Q: What does HSE06-D3//r²SCAN+rVV10 give for Hf(NMe2)4 adsorbed on bare In0.5Ga0.5As(110) (0.51 intact molecules per nm²) (remark: the same calculation in r2SCAN+rVV10 missed its lab check; the alloy is an ordered stand-in)?
A: The Ead (negative values indicate attraction to the surface) is -2.24 eV.

Task: estimate the PBE0-D3(BJ)/SMD//B3LYP-D4 result for Si–H bond scission in Si(OH)2F-H by F⁻(aq) (extra explicit waters: 3, etchant: 1 M, mechanism: associative) (remark: this method missed its lab check).
Answer: G_rel of the product complex (25 °C, reference: infinitely separated reactants) -75.0 kJ/mol

Q: What does rev-vdW-DF2 give for SiF3CH3 adsorbed on Ir(111)?
A: The change in zero-point energy upon adsorption is 0.01 eV, the q_ads (Bader) is -0.05 e, the adsorbate-induced work function change, one adsorbate per 1.03 nm² is -0.09 eV and the highest harmonic wavenumber of the adsorbate is 3039 1/cm.

Task: estimate the RPBE//rev-vdW-DF2 result for AlHI2* dissociation to AlHI* + I* at the (111) surface of copper.
Answer: energy barrier for the surface reaction from the adsorbed initial state 0.09 eV and ETS relative to the gas-phase reactant -0.83 eV